Calculations on C38H34N6 (P-1, no. 2) with r2SCAN+rVV10 yield a C 2p orbital occupancy per atom of 2.8, a barycentre of the filled part of the C 2p band referenced to the valence band edge Ev of -5.49 eV, a H 1s orbital occupancy per atom of 0.6, a barycentre of the filled part of the H 1s band referenced to the valence band edge Ev of -6.71 eV, a N 2p orbital occupancy per atom of 3.7 and a barycentre of the filled part of the N 2p band referenced to the valence band edge Ev of -5.78 eV. With r²SCAN, we obtain for Ba3SrCa (Cmcm) a mean atoms-in-molecules (AIM) charge on Ba of 0.39 e, a mean atoms-in-molecules (AIM) charge on Sr of -0.28 e and a mean atoms-in-molecules (AIM) charge on Ca of -0.89 e. With r²SCAN, we obtain for Y4Nb2Zn3C3 (C2/c) a V/N of 18 A^3/atom. Calculations on CaY3Mg8 (P3m1, no. 156) with r²SCAN yield a mean atoms-in-molecules (AIM) charge on Ca of 1.26 e and a mean atoms-in-molecules (AIM) charge on Y of 1.12 e. With r2SCAN+rVV10, we obtain for La6RuIr2Cl3 (C2/m, no. 12) a La 5d orbital occupancy per atom of 2.0, a centre of gravity of the occupied La 5d states with respect to the Fermi energy of -2.27 eV, a La 4f orbital occupancy per atom of 0.2, a centre of gravity of the occupied La 4f states with respect to the Fermi energy of -2.19 eV, a Ru 4d orbital occupancy per atom of 7.4 and a centre of gravity of the occupied Ru 4d states with respect to the Fermi energy of -1.80 eV. With r2SCAN+U+rVV10, we obtain for Ag2Cu(SeO3)2 (C2/m) a mean atoms-in-molecules (AIM) charge on Ag of 0.69 e, a mean atoms-in-molecules (AIM) charge on Cu of 1.22 e, a mean atoms-in-molecules (AIM) charge on Se of 2.03 e and a mean atoms-in-molecules (AIM) charge on O of -1.11 e. With HSE, we obtain for orthorhombic Eu2TiO5 a theoretical direct gap Eg^dir of 3.42 eV. With r2SCAN shifted to the HSE06 gap, we obtain for RbAcF4 (P4/mmm) a refractive index extrapolated to infinite wavelength of 1.48, a high-frequency dielectric constant ε∞ of 2.20, a refractive index at a wavelength of 589 nm of 1.49, a Δn(λ → ∞) of 0.008, a birefringence (λ = 589 nm) of 0.008 and an Abbe value of 98.